## stack of 5 MoS2 monolayers in AbA CaC AbA BcB CbC order, sites lettered from the bottom, anions in capitals
rev-vdW-DF2 results
remark: not checked against measurements; this method probably binds layers somewhat too strongly
binding energy per interface between layers: 22.69 meV/Å^2

## antiparallel SnS2 (top)/HfS2 (bottom) bilayer during a lateral shift from AbC AcB to AbC BaC stacking, sites lettered from the bottom, anions in capitals, strained to a common lattice
optB86b-vdW results
remark: not checked against measurements; this method probably binds layers somewhat too strongly
Eb in AbC AcB stacking: 20.64 meV/Å^2
Eb for sliding out of AbC AcB stacking: 19.52 meV per unit cell
interlayer sliding barrier per area (AbC AcB start): 1.701 meV/Å^2
Eb for sliding out of AbC BaC stacking: 8.59 meV per unit cell

## 5-layer stack of InSe in AbbA BccB CaaC BccB CaaC stacking, sites lettered from the bottom, anions in capitals
r2SCAN+rVV10 results
remark: not checked against measurements
binding energy per interface between layers: 14.89 meV/Å^2
electrostatic potential jump from the vacuum below to the vacuum above: -1.1 mV
2D electric polarization along the upward surface normal: -0.010 pC/m

## 4-layer stack of BN in Ab Bc Ca Bc stacking, sites lettered from the bottom, anions in capitals
rev-vdW-DF2 results
remark: not checked against measurements; this method probably binds layers somewhat too strongly
binding energy per interface between layers: 21.13 meV/Å^2

## parallel bilayer of Bi2Te3 sliding from AbCaB CaBcA to AbCaB AbCaB stacking, sites lettered from the bottom, anions in capitals
optB86b-vdW results
remark: not checked against measurements; sensitive to the choice of valence shells
interlayer binding energy (in AbCaB CaBcA stacking): 24.06 meV/Å²
sliding barrier (out of AbCaB CaBcA stacking): 62.78 meV per unit cell
sliding barrier per area (out of AbCaB CaBcA stacking): 3.802 meV/Å²
sliding barrier (out of AbCaB AbCaB stacking): 15.21 meV per unit cell
peak interlayer shear stress (out of AbCaB CaBcA stacking): 705 MPa

## a stack of MoSe2, WSe2 and WSe2 (bottom to top) in AbA BaB AcA stacking, sites lettered from the bottom, anions in capitals, strained to a common lattice
rev-vdW-DF2 results
remark: not checked against measurements; sensitive to the choice of valence shells
binding energy per interface between layers: 22.67 meV/Å^2

## 3-layer stack of H-MoTe2 in AbA BcB AbA stacking, sites lettered from the bottom, anions in capitals
optB86b-vdW results
remark: not checked against measurements; sensitive to the choice of valence shells
binding energy per interface between layers: 24.83 meV/Å^2

## a parallel bilayer of GaSe-type InS sliding from AbbA BccB to AbbA CaaC stacking, sites lettered from the bottom, anions in capitals
rev-vdW-DF2 results
remark: not checked against measurements; this method probably binds layers somewhat too strongly
Eb: 15.90 meV/Å^2
sliding activation barrier Ea: 19.79 meV per unit cell
sliding energy barrier per unit area: 1.518 meV/Å^2

## WSSe bilayer sliding from AbA BcB to AbA CaC stacking, lower layer Se-W-S and upper layer S-W-Se from the bottom, at +4% biaxial strain, sites lettered from the bottom, anions in capitals
optB86b-vdW results
remark: not checked against measurements; sensitive to the choice of valence shells
Eb: 24.35 meV/Å^2
sliding activation barrier Ea: 18.18 meV per unit cell
sliding energy barrier per unit area: 1.859 meV/Å^2
ideal interlayer shear strength: 485 MPa

## 5-layer WSe2 with stacking order AbA-CaC-AbA-BcB-CaC, sites lettered from the bottom, anions in capitals
rev-vdW-DF2 results
remark: not checked against measurements; sensitive to the choice of valence shells
binding energy per interface between layers: 22.47 meV/Å^2

## an antiparallel bilayer of SnS2 sliding from AbC AcB to AbC BaC stacking, sites lettered from the bottom, anions in capitals
optB86b-vdW results
remark: not checked against measurements; this method probably binds layers somewhat too strongly
Eb: 19.86 meV/Å^2
sliding activation barrier Ea: 18.84 meV per unit cell
sliding energy barrier per unit area: 1.616 meV/Å^2

## GaSe multilayer of 4 layers with stacking sequence AbbA, BccB, CbbC, BccB, sites lettered from the bottom, anions in capitals
rev-vdW-DF2 results
remark: not checked against measurements; sensitive to the choice of valence shells
binding energy per interface between layers: 15.53 meV/Å^2

## bilayer of GaSe-type Ga2SSe (S-Ga-Ga-Se from the bottom) on PtSe2 sliding from AbC AccA to AbC BaaB stacking, sites lettered from the bottom, anions in capitals, strained to a common lattice
optB86b-vdW results
remark: not checked against measurements; sensitive to the choice of valence shells
interlayer binding energy (in AbC BaaB stacking): 20.07 meV/Å²
interlayer sliding barrier for sliding away from AbC BaaB stacking: 20.12 meV per unit cell
sliding barrier per area (out of AbC BaaB stacking): 1.700 meV/Å²
energy barrier to sliding out of AbC AccA stacking: 16.39 meV per unit cell
peak interlayer shear stress (out of AbC BaaB stacking): 388 MPa

## bilayer of BiTeBr (Te-Bi-Br from the bottom) on BiTeBr (Br-Bi-Te from the bottom) sliding from AcB CaB to AcB AbC stacking, sites lettered from the bottom, anions in capitals
rev-vdW-DF2 results
remark: not checked against measurements; sensitive to the choice of valence shells
Eb: 17.18 meV/Å^2
sliding activation barrier Ea: 26.43 meV per unit cell
sliding energy barrier per unit area: 1.667 meV/Å^2
ideal interlayer shear strength: 345 MPa

## ZrSSe over HfSe2 (S, Zr and Se planes from the bottom up) under AbC AbC-to-AbC BcA sliding, sites lettered from the bottom, anions in capitals, strained to a common lattice
rev-vdW-DF2 results
remark: not checked against measurements; sensitive to the choice of valence shells
interlayer binding energy (AbC AbC stacking): 19.57 meV/Å^2
ΔE_slide out of AbC AbC stacking: 33.41 meV per unit cell
sliding barrier per unit area out of AbC AbC stacking: 2.783 meV/Å^2
interlayer sliding barrier out of the AbC BcA stacking: 2.51 meV per unit cell
ideal interlayer shear strength for sliding from AbC AbC stacking: 492 MPa

## GaS multilayer of 4 layers with stacking sequence AbbA, CaaC, AbbA, BaaB, sites lettered from the bottom, anions in capitals
DFT (LDA) results
remark: not checked against measurements; the LDA lacks long-range dispersion
binding energy per interface between layers: 8.46 meV/Å^2

## bilayer of α-In2Se3-type Al2Se3 (fourfold side up) on α-In2Se3-type Al2Se3 (fourfold side down) sliding from AbBcA BcAaB to AbBcA CaBbC stacking, sites lettered from the bottom, anions in capitals
optB86b-vdW results
remark: not checked against measurements; sensitive to the choice of valence shells
interlayer binding energy (in AbBcA BcAaB stacking): 20.28 meV/Å²
peak interlayer shear stress (out of AbBcA BcAaB stacking): 349 MPa

## single WS2 sheet placed on a single polar sheet of CuInP2S6, 2×2 on 1×1 cells, the polar layer strained to fit, the polar layer's dipole towards WS2, which lies on its side with the Cu
rev-vdW-DF2 results
remark: not checked against measurements; this method probably binds layers somewhat too strongly
Eb: 17.92 meV/Å^2

## bilayer of GaSe-type GaInS2 (S-In-Ga-S from the bottom) on GaSe sliding from AbbA BaaB to AbbA CbbC stacking, sites lettered from the bottom, anions in capitals, strained to a common lattice
r2SCAN+rVV10 results
remark: not checked against measurements
interlayer binding energy (in AbbA BaaB stacking): 15.15 meV/Å²
sliding barrier per unit cell out of AbbA BaaB stacking: 15.64 meV per unit cell
sliding barrier per area (out of AbbA BaaB stacking): 1.298 meV/Å²
interlayer slip barrier out of AbbA CbbC stacking: 11.67 meV per unit cell

## a bilayer of GaSe-type Ga2SeTe (Se-Ga-Ga-Te from the bottom) on SnSe2 sliding from AbC AbbA to AbC BccB stacking, sites lettered from the bottom, anions in capitals, strained to a common lattice
rev-vdW-DF2 results
remark: not checked against measurements; rough, as the gap is nearly or fully closed; sensitive to the choice of valence shells
interlayer binding energy (in AbC AbbA stacking): 17.16 meV/Å²
activation energy for interlayer sliding from AbC AbbA stacking: 26.37 meV per unit cell
areal sliding barrier from AbC AbbA stacking: 2.010 meV/Å^2
ΔE_slide out of AbC BccB stacking: 13.25 meV per unit cell
peak interlayer shear stress (out of AbC AbbA stacking): 414 MPa

## bilayer of GaSe-type Ga2SSe (Se-Ga-Ga-S from the bottom) on GaSe sliding from AbbA BccB to AbbA CaaC stacking, sites lettered from the bottom, anions in capitals, strained to a common lattice
r2SCAN+rVV10 results
remark: not checked against measurements
interlayer binding energy (in AbbA CaaC stacking): 14.97 meV/Å²
sliding barrier (out of AbbA CaaC stacking): 13.01 meV per unit cell
sliding barrier per area (out of AbbA CaaC stacking): 1.093 meV/Å²
sliding barrier (out of AbbA BccB stacking): 12.74 meV per unit cell

## bilayer of SnSSe (Se-Sn-S from the bottom) on GaSe sliding from AbbA BcA to AbbA CaB stacking, sites lettered from the bottom, anions in capitals, strained to a common lattice
r2SCAN+rVV10 results
remark: not checked against measurements
interlayer binding energy (in AbbA BcA stacking): 15.36 meV/Å²
interlayer sliding barrier from the AbbA BcA stacking: 15.62 meV per unit cell
sliding barrier per area (out of AbbA BcA stacking): 1.287 meV/Å²
ΔE_slide out of AbbA CaB stacking: 11.79 meV per unit cell

## bilayer of HfSSe (S-Hf-Se from the bottom) on GaSe sliding from AbbA BcA to AbbA CaB stacking, sites lettered from the bottom, anions in capitals, strained to a common lattice
r2SCAN+rVV10 results
remark: not checked against measurements
interlayer binding energy (in AbbA BcA stacking): 15.95 meV/Å²
interlayer sliding barrier from the AbbA BcA stacking: 19.14 meV per unit cell
sliding barrier per area (out of AbbA BcA stacking): 1.597 meV/Å²
ΔE_slide out of AbbA CaB stacking: 7.22 meV per unit cell

## sliding vdW heterobilayer (top layer MgBr2, bottom layer SnSe2, 0° twist, initial stacking AbC AbC, final stacking AbC BcA), sites lettered from the bottom, anions in capitals, strained to a common lattice
DFT (LDA) results
remark: not checked against measurements; the LDA lacks long-range dispersion
interlayer binding energy (AbC AbC stacking): 8.23 meV/Å^2